First-principles data

Ge, H interstitial (H$_\text{i}$), trigonal C_3v center with net charge -1, cell parameters taken from experiment
functional: PBEsol
remark: the cell may be too small
d(H–Ge) at the defect (64-atom host supercell, 1 k-point): 1.680 angstrom